Simulation summary

MgCdS2 (space group Pna21) | DFT-HSE06 | calculated band gap 3.4 eV
Pm3BiO6 (space group Ia-3) | DFT-HSE06 (remark: 4f levels left out) | calculated band gap 3.5 eV